DFT results

Q: What does scalar-relativistic r²SCAN give for a pair of neutral Br and Lu atoms in vacuum (lowest-energy electronic solution found, head-on encounter, energy as ECM) (remark: not checked against measurements)?
A: The minimum approach distance at an energy of 1 eV is 1.864 angstrom, the minimum approach distance at an energy of 3 eV is 1.801 angstrom, the minimum approach distance at an energy of 10 eV is 1.654 angstrom, the minimum approach distance at an energy of 30 eV is 1.442 angstrom, the minimum approach distance at an energy of 100 eV is 1.158 angstrom and the minimum approach distance at an energy of 300 eV is 0.910 angstrom.

Task: estimate the scalar-relativistic Hartree-Fock result for a pair of neutral As and Pd atoms in vacuum (lowest-energy electronic solution found, head-on encounter, energy as ECM) (remark: not checked against measurements).
Answer: minimum approach distance at an energy of 1000 eV 0.634 angstrom and minimum approach distance at an energy of 3000 eV 0.4582 angstrom